DFT results

According to GGA-PBEsol, VTaGe4 (P-1) has a DOS within ~0.4 eV of EF of 0.381 states/eV per atom.
According to r2SCAN+D3(BJ), WHfMo2S8 (P-6m2) has a DOS within ~0.4 eV of EF of 0.104 states/eV per atom.
According to HSE06 hybrid DFT, HfZrZnIn (I4/mmm) has a DOS within ~0.4 eV of EF of 0.624 states/eV per atom, a polycrystalline shear modulus in the Voigt-Reuss-Hill approximation of 30.72 GPa, a VRH-averaged elastic modulus E of 83.82 GPa, a largest normal-mode wavenumber at the simulation cell's Brillouin-zone center of 205.3 cm-1, a Zr2ZnIn–Hf2ZnIn mixing energy (P4/mmm endmembers as reference) of -6.728 meV atom⁻¹ and a Poisson's ratio (Hill) of 0.364.
According to vdW-DF3-opt1, Ti3Ta2NbMn3Ru3 (Cmm2) has a DOS within ~0.4 eV of EF of 0.357 states/eV per atom.
According to DFT-LDA, TiW2N3 (R32) has a DOS within ~0.4 eV of EF of 0.330 states/eV per atom.
At the r2SCAN+rVV10 level, NbRuNiCu (P-1) shows a DOS within ~0.4 eV of EF of 0.384 states/eV per atom.
At the vdW-DF2 level, V2S5 (C2/c) (on the lattice of Ta2S5) shows a DOS within ~0.4 eV of EF of 0.428 states/eV per atom.
At the GGA-PBEsol level, InSb-IV (Cmcm) (uniaxial strain ε = +2.4% along [100]) shows a DOS within ~0.4 eV of EF of 0.394 states/eV per atom, a strain energy per atom of 6.121 meV atom⁻¹ and an axial stress under uniaxial loading (tensile positive) of 2.991 GPa.
According to r2SCAN+D3(BJ)-ATM, Ti3WO8 (Immm) has a DOS within ~0.4 eV of EF of 0.389 states/eV per atom, a spin polarization P close to the Fermi level of 55.72 % and a highest spin moment of any atom of 0.583 μB.
According to HSE06 hybrid DFT, Ti3GaC2 MAX phase has a DOS within ~0.4 eV of EF of 0.220 states/eV per atom, a polycrystalline shear modulus in the Voigt-Reuss-Hill approximation of 146.2 GPa, a VRH-averaged elastic modulus E of 344.3 GPa, a C11 of 405.7 GPa, a C12 of 87.25 GPa and a C13 of 73.89 GPa.
According to mBEEF, BaSr2Ca3 (P4/mmm) has a DOS within ~0.4 eV of EF of 1.379 states/eV per atom.
At the r2SCAN+D3(BJ)-ATM level, ZrAuAgZn (Imm2) shows a DOS within ~0.4 eV of EF of 0.385 states/eV per atom.